When Ag substituting for Al in AlB2 (P6/mmm) (1 in 24) is calculated with DFT-PBEsol (remark: doubtful), the ΔE_sub is 1.94 eV.
We ran DFT-HSE06 on LaIrCoP2 (I-4m2) and found that its E_f is -0.98 eV per atom.
We ran DFT-PBEsol on LaRu2Sb2(101) surface (I4/mmm) (4.1 Å film) and found that its γ_surf is 1.24 J/m2.
When Nb2Mo16C9 (Cm) (far pair) is calculated with r²SCAN+rVV10, the electronic DOS in a window of about ±0.4 eV centered on the Fermi energy is 0.572 states/eV per atom and the defect pairing energy (negative when pairing is favourable) is -0.003 eV.
When a freestanding sheet of Cu2MoCl6 (R3) (2 layers) is calculated with r²SCAN+D3(BJ), the cleaving energy is 0.32 J/m2.
We ran evGW@r²SCAN on a neutral oxygen-site vacancy (site 1 of 2) in CdO (Pmmn) (24-atom cell) (remark: doubtful: the k-mesh, or the interpolation on it, may be too coarse) and found that its calculated widest DOS gap near the Fermi level EF is 1.126 eV and its calculated gap between the highest occupied and lowest unoccupied levels is 1.126 eV. Experiment gives undoped CdO (Fm-3m) an optical gap of 2.3 eV (direct).
We ran DFT-r2SCAN on InAl3As4 (I212121) and found that its lattice parameter a is 5.780 Å, its lattice parameter b is 5.782 Å and its lattice parameter c is 23.10 Å.
We ran rVV10 on a freestanding sheet of orthorhombic SiAs2 (1 layer) and found that its IP is 5.30 eV.
We ran MS-PBEl on molybdenum on the vanadium site in A15 V3Sn (Pm-3n) (1 in 24) (remark: doubtful: it includes the strain energy of another functional's geometry) and found that its ΔE_sub is -0.06 eV.
When bismuth on the tellurium site (site 2 of 4) in HfTiSe2Te2 (P3m1) (1 in 12) is calculated with HSE06+D3(BJ), the electronic DOS in a window of about ±0.4 eV centered on the Fermi energy is 0.222 states/eV per atom.
When InGaSbBi (I212121) is calculated with rSCAN (remark: doubtful: it includes the strain energy of another functional's geometry), the E_f is -0.12 eV per atom.
When CoPt6Ni5 (P4/mmm) is calculated with DFT-r2SCAN, the electronic DOS in a window of about ±0.4 eV centered on the Fermi energy is 0.974 states/eV per atom, the spin polarisation near the Fermi level is -60.51 % and the maximum local spin moment is 2.220 μ_B.
When Fe substituting for Ga (next to 1 As and 3 Sb) in Ga2AsSb (Pmn21) (1 in 16) is calculated with DFT-r2SCAN, the lattice parameter a is 4.150 Å, the lattice parameter b is 8.364 Å, the lattice parameter c is 5.899 Å, the average distance from the impurity site to the 4 nearest atoms is 2.551 Å and the ΔV/V (per-atom volumes) is -0.236 %.
When a neutral chlorine-site vacancy in CsCrVCl6 (P312) (27-atom cell) is calculated with DFT-PBEsol, the net spin magnetization integrated over the cell is 19 μ_B and the maximum local spin moment is 3.398 μ_B.
We ran DFT-r2SCAN on a neutral W vacancy (site 1 of 4) in Ta2W9Mo (I4/mmm) (24-atom cell, from the pure elements) and found that its E_f is 3.85 eV.
When neutral tantalum on the vanadium site (5-fold site) in Ta3V7Ge6 (P-62m) (32-atom cell) is calculated with HSE03, the electronic DOS in a window of about ±0.4 eV centered on the Fermi energy is 0.455 states/eV per atom.